1. TaMnRhPt [Pmmm], spin spiral with a rotation angle of 120°: GGA-PBEsol (remark: doubtful) energy difference ΔE with respect to the FM-initialised solution 64.67 meV per Mn atom
2. Cu3Au-type MnPt₃, noncollinear tetrahedral spin configuration: AM05 (remark: doubtful) energy difference ΔE with respect to the FM-initialised solution 48.94 meV per Mn atom
3. Mn4SnSb3 [P-6m2], spins up-up-down: mBEEF (remark: doubtful) energy difference ΔE with respect to the FM-initialised solution 124.2 meV per Mn atom
4. MnAlGe [Pmmn], ↑↓↑↓ spin order: DFT-LDA (remark: doubtful) energy difference ΔE with respect to the FM-initialised solution 73.34 meV per Mn atom
5. Ge₂MnSe₄ [C2/m], up-up-down spin configuration: rev-vdW-DF2 (remark: doubtful) energy difference ΔE with respect to the FM-initialised solution 4.470 meV per Mn atom
6. Mn3Si [P63/mmc], spins 120° order: DFT-LDA (remark: doubtful: it includes the strain energy of another functional's geometry) energy difference ΔE with respect to the FM-initialised solution -4.726 meV per Mn atom
7. MnPdP [Pmmn], ↑↑↓↓ spin order: MS-PBEl (remark: doubtful: it includes the strain energy of another functional's geometry) energy difference ΔE with respect to the FM-initialised solution 133.8 meV per Mn atom
8. ScTiMn₄ [F4̄3m], ↑↑↓↓ spin order: WC (remark: doubtful: it includes the strain energy of another functional's geometry) energy difference ΔE with respect to the FM-initialised solution 6.277 meV per Mn atom
9. Hf₂Mn₃Ir [R3̄m], 120° spin configuration: DFT-LDA (remark: doubtful) energy difference ΔE with respect to the FM-initialised solution -2.036 meV per Mn atom
10. ThMn₂Si₂ [I4/mmm], spin spiral with a rotation angle of 120°: DFT-LDA (remark: doubtful: it includes the strain energy of another functional's geometry) energy difference ΔE with respect to the FM-initialised solution -18.71 meV per Mn atom
11. MnSnSe4 [P2/m], spins up-down-up-down: r2SCAN+rVV10 (remark: doubtful) energy difference ΔE with respect to the FM-initialised solution 55.21 meV per Mn atom
12. MgMnF₆ [Fm3̄m], spin spiral with a rotation angle of 90°: HSE12 (remark: doubtful: the k-mesh, or the interpolation on it, may be too coarse) energy difference ΔE with respect to the FM-initialised solution -0.731 meV per Mn atom
13. TaMnIr₆ [P4/mmm], up-up-down spin configuration: DFT-LDA (remark: doubtful) energy difference ΔE with respect to the FM-initialised solution 56.28 meV per Mn atom
14. Mn₂C [Pnnm], spin spiral with a rotation angle of 90°: r2SCAN meta-GGA (remark: doubtful) energy difference ΔE with respect to the FM-initialised solution 146.0 meV per Mn atom
15. Mn₃Ge [Pm3̄m], up-up-down spin configuration: HSE06 hybrid DFT (remark: doubtful: it includes the strain energy of another functional's geometry) energy difference ΔE with respect to the FM-initialised solution -250.4 meV per Mn atom
16. TiMnAs [P6̄2m], 120° spin configuration: GGA-PBEsol (remark: doubtful) energy difference ΔE with respect to the FM-initialised solution -47.49 meV per Mn atom